We ran PET-OMAD-S (machine-learned potential) on orthorhombic B5Al3PSb7 (Pmm2, No. 25) and found that its lowest optical phonon at the zone centre (negative if imaginary) is 64.01 cm⁻¹. We ran PBEsol on orthorhombic Hf3Nb3Ir2 (Pmm2, No. 25) and found that its lowest optical phonon at the zone centre (negative if imaginary) is 91.78 cm⁻¹. We ran EAM (force field) on tetragonal Ti4MoPt3 (P4/mmm, No. 123) (remark: doubtful: it relaxed to a cell whose proportions differ from the given one's by over 8%) and found that its lowest optical phonon at the zone centre (negative if imaginary) is 64.00 cm⁻¹. When cubic LiTaRuSi (F-43m, No. 216) is calculated with PET-OMat-S (machine-learned potential), the lowest optical phonon at the zone centre (negative if imaginary) is 213.4 cm⁻¹. When Ni7Ir (P4/mmm) is calculated with SevenNet-0 (machine-learned potential), the lowest optical phonon at the zone centre (negative if imaginary) is -77.74 cm⁻¹. We ran r2SCAN+D3(BJ) on rhombohedral Cu2TeBr6 (R-3, No. 148) and found that its lowest optical phonon at the zone centre (negative if imaginary) is 45.20 cm⁻¹. When orthorhombic Ag2PbSSe2 (Cmc2_1, No. 36) is calculated with PET-OMAD-S (machine-learned potential), the lowest optical phonon at the zone centre (negative if imaginary) is 22.62 cm⁻¹. When trigonal Rh2In2Sn (P-3m1, No. 164) is calculated with PET-OMAD-S (machine-learned potential), the lowest optical phonon at the zone centre (negative if imaginary) is 109.2 cm⁻¹. We ran PBEsol on Cs2ScBr5 (P4/mmm) and found that its lowest optical phonon at the zone centre (negative if imaginary) is 36.98 cm⁻¹, its mean electronic relative permittivity is 3.155, its long-wavelength refractive index (mean over directions) is 1.776 and its birefringence (extraordinary less ordinary index) is 0.079. When CsCuF6 (R-3) is calculated with PBEsol, the lowest optical phonon at the zone centre (negative if imaginary) is 58.91 cm⁻¹. When hexagonal CdS (initial structure: wurtzite) is calculated with PBEsol, the lowest optical phonon at the zone centre (negative if imaginary) is 44.10 cm⁻¹. We ran PBEsol on orthorhombic GaIn3P2Sb2 (Amm2, No. 38) and found that its lowest optical phonon at the zone centre (negative if imaginary) is 33.97 cm⁻¹. When hexagonal RuPt2CoGe2 (P-6m2, No. 187) is calculated with MACE-MPA-0 (machine-learned potential), the lowest optical phonon at the zone centre (negative if imaginary) is 49.33 cm⁻¹. We ran PET-OMat-S (machine-learned potential) on hexagonal UIr3B2 (P6/mmm, No. 191) (uniaxial [0001] strain of +0.5%) and found that its lowest optical phonon at the zone centre (negative if imaginary) is 61.16 cm⁻¹. When monoclinic Mg8TiSi3O16 (Pm, No. 6) is calculated with rigid-ion Morse (force field), the lowest optical phonon at the zone centre (negative if imaginary) is 58.49 cm⁻¹. We ran HSE06 on Hf2Cu2GeSiAs2 (P-4m2) and found that its lowest optical phonon at the zone centre (negative if imaginary) is 80.20 cm⁻¹.